Computed values

According to TASK on r2SCAN geometries, Mn-doped Si (Fd-3m, 7.7×10²⁰ cm⁻³, 1.56 at.% substitutional Mn) (periodic array of neutral dopants, at the undoped r2SCAN lattice, site symmetry -43m, no spin-orbit coupling) (remark: not checked against measurements; its carriers are neither clearly free nor bound; the valence band edge is ill-defined) has a minority-channel Mn d-level centroid in the conduction band, E − E_VBM of 2.13 eV, a minority-spin Mn d resonant band minimum in the conduction band relative to the VBM of 1.54 eV, a minority-spin Mn d CB-resonance top, E − E_VBM of 2.76 eV, an occupied fraction of the Mn d-derived minority-spin level inside the conduction band of 0.0 % and a Mn site projection of the spin-minority Mn d-derived conduction-band state of 45 %.